Computed values

MgGaCrO4 in P4122 | r2SCAN+U | largest site-resolved magnetic moment: 2.42 μ_B | saturation magnetisation μ_0M_s: 0.00 T | lowest energy among non-FM spin configurations, referenced to FM: -17 meV per magnetic atom
Na2LiAs in R3m, temperature: 300 | Boltzmann equation in PET-MAD, on a structure that the potential relaxed and DFT didn't | fractional contribution of the wave-like channel to κ_ph at T = 300 K from the BTE using a machine-learning potential (MLP): 7.74 % | relative contribution of four-phonon processes to the scattering of heat-carrying modes at 300 K, from the Boltzmann transport equation with a machine-learned potential: 10.9 % | MLIP-BTE mean free path Λ_50 at 50% thermal conductivity accumulation at 300 K: 9.7 nm | phonon thermal conductivity along a at 300 K from the BTE with MLIP force constants: 2.12 W m-1 K-1 | κ_L along b at 300 K (BTE, MLIP): 2.12 W m-1 K-1 | lattice contribution to the c-axis thermal conductivity at 300 K from Boltzmann transport theory with a machine learning potential (MLP): 1.43 W m-1 K-1
RaFe2As2 in I4/mmm | r2SCAN | net spin moment: 0.00 μB/atom
Cs2HgSnTe4 in I-42m, temperature: 300 | Boltzmann equation in PET-MAD, on a structure that the potential relaxed and DFT didn't | fractional contribution of the wave-like channel to κ_ph at T = 300 K from the BTE using a machine-learning potential (MLP): 12.28 % | relative contribution of four-phonon processes to the scattering of heat-carrying modes at 300 K, from the Boltzmann transport equation with a machine-learned potential: 15.0 % | MLIP-BTE mean free path Λ_50 at 50% thermal conductivity accumulation at 300 K: 11.6 nm | phonon thermal conductivity along a at 300 K from the BTE with MLIP force constants: 0.40 W m-1 K-1 | κ_L along b at 300 K (BTE, MLIP): 0.40 W m-1 K-1 | lattice contribution to the c-axis thermal conductivity at 300 K from Boltzmann transport theory with a machine learning potential (MLP): 0.85 W m-1 K-1
VBO4 in I-4 | r2SCAN | shear modulus: 25 GPa | Young's modulus: 52 GPa
LiTiAlB6 in P6mm | r2SCAN | E_f: -0.45 eV/atom
NaCuS in R3m | HSE06+D3 | calculated energy band gap: 1.44 eV
Ba3GaN3HF in Cc | r2SCAN with the gap of HSE06, with independent particles | extinction coefficient κ of the film at a wavelength of 193 nm: 1.04 | n (film, λ = 193 nm): 2.12
CaPd3O4 in Pm-3n | r2SCAN | mass per unit volume: 7.35 g/cm³ | formation energy ΔE_cp relative to the most competing phases: -104 meV/atom | cohesive energy per atom: 4.57 eV/atom
Ba3Nb6Si4O26 in P-62m | r2SCAN with the gap of HSE06, with independent particles | extinction coefficient κ of the film at a wavelength of 193 nm: 1.49 | n (film, λ = 193 nm): 1.92
Gd9Ti6NbO28 in R-3m | r2SCAN | calculated energy band gap: 3.24 eV
BePd2S3 in P-4m2 | HSE06 | calculated energy band gap: 1.39 eV